DFT results

According to DFT-LDA, Ni on the Fe site in NpFe$_2$Si$_2$ (space group I4/mmm, #139) (1 in 10) has an average DOS within approximately ±0.4 eV of the Fermi level of 1.815 states/eV per atom, a spin polarization near the Fermi level of 61.70 %, a total spin moment m$_s$ of the cell of 14.73 μ_B and a largest atomic spin magnetic moment of 3.043 μ_B.
At the HSE06 hybrid DFT level, Pd$_2$PtCu$_2$ (space group Pm, #6) (remark: doubtful: the k-mesh, or the interpolation on it, may be too coarse) shows an average DOS within approximately ±0.4 eV of the Fermi level of 0.590 states/eV per atom.